First-principles data

r²SCAN gives an O atom (bonded to 1 In, 2 Ga and 1 Zn; 2.88 Å from the defect) at an O vacancy (charge +2; the missing O was bonded to 1 In, 1 Ga and 1 Zn; nearest metals Zn at 2.2 Å, In at 2.4 Å, Ga at 2.7 Å, Ga at 3.2 Å and Ga at 3.8 Å) in non-crystalline In–Ga–Zn oxide with [In]:[Ga]:[Zn] = 1:4:1 (remark: such values missed their lab check; a learned potential made the glass) a quadrupole coupling C_Q of ¹⁷O of 3.59 MHz and a field-gradient asymmetry η of 0.51.

r²SCAN gives the V_Ti–P complex in TiSi (Pnma) (remark: not checked against measurements) a log10 of the vacancies per host atom needed to trap half of the P (100 °C) of -38.4, a log10 of the vacancies per host atom needed to trap half of the P (400 °C) of -21.4 and a log10 of the vacancies per host atom needed to trap half of the P (800 °C) of -13.6.

r2SCAN+rVV10 gives O-covered Nb(110) at a coverage of 6.5 O atoms/nm², starting from the clean surface (0.92 nm² cell) a mean Bader charge before the modification (surface Nb bonded to 2 O of the added atoms) of -0.10 e, a mean Bader charge after the modification (surface Nb bonded to 2 O of the added atoms) of 0.70 e, a mean length of the intact back bonds to Nb before the modification (surface Nb bonded to 2 O of the added atoms) of 2.827 Å and a mean length of the intact back bonds to Nb after the modification (surface Nb bonded to 2 O of the added atoms) of 2.914 Å.

HSE06 predicts that V_O with added S near the a-HfO2/a-SiO2 interface (0.3 Å into the amorphous HfO2 from interface 1) (remark: one site in one model) has a net spin moment (charge state +3) of 1 μB, a length of the S atom's shortest bond, to O (charge state +3) of 1.515 Å, an intrinsic atomic orbital (IAO) charge of the S atom (charge state +3) of 0.62 e and a largest Hirshfeld spin of one atom, on S (charge state +3) of 0.47 μB.

harmonic transition-state theory on r2SCAN+rVV10//rev-vdW-DF2 gives the reaction Ru(dmbd)(CO)3* → Ru(CH3C(CH)C(CH2)CH3)(CO)3* + H* on Ru(0001) precovered with 7.5 NH per nm² (1.59 nm² cell, dmbd: 2,3-dimethylbutadiene) (remark: the same calculation in rev-vdW-DF2 missed its lab check on clean surfaces' barriers; a ligand is bound by another atom than usual; the layer has a lower arrangement that the search missed; may be too fast, as any rise to the separated fragments isn't counted) a log10 of the forward rate constant in s⁻¹ (200 °C) of 3.0, a log10 of the forward rate constant in s⁻¹ (300 °C) of 5.0 and a log10 of the forward rate constant in s⁻¹ (400 °C) of 6.3.

r2SCAN-D4/SMD//B3LYP-D4 with no outer waters predicts that the aqueous equilibrium [Co(NO3)2(H2O)3] + NO3⁻ ⇌ [Co(NO3)3(H2O)3]⁻ (ligand, in any protonation state: nitrate) (remark: the same calculation in ωB97M-V/SMD missed its lab check; the method's mean absolute error on like measurements is 10.1 log units) has a log10 of the binding constant at 25 °C of -0.2.

DD-r2SCAN predicts that a P-on-O substitution (PO) in ZnO (net spin 1 μB at charge +6 and 0 μB at charge +5) (remark: it has rearranged away from the named sites; the same atoms are lower as another defect; an unsure charge correction; from an extrapolated curve; such barriers missed their lab check, and real ones can be far lower) has a classical capture barrier from the configuration-coordinate curves (electron capture at charge +6) of 2.16 eV.

HSE06 gives a defect pair of interstitial H and a F-on-O substitution (H_i–F_O) in HfO2 (Pca21) (charge -1, spin 1/2, on the O site with 3 Hf at a mean 2.10 Å, about C1 symmetry, nucleus: H with 3 Hf at 1.98 to 2.19 Å, 1 F at 2.09 Å and 1 O at 2.22 Å, part of the defect, 1.98 Å from the atom with the most spin) (remark: this charge is never the stable one; the electron may be partly the host's own) a principal ¹H hyperfine value (smallest in size) of -9.00 MHz, a principal ¹H hyperfine value (middle in size) of -23.1 MHz and a principal ¹H hyperfine value (largest in size) of -30.2 MHz.